[DFT (r2SCAN)] GeCSi10 (space group Cm) (remark: doubtful: it includes the strain energy of another functional's geometry): energy relative to the composition-weighted average of GeSi5 and CSi5 in their C2/m forms = -2.146 meV/atom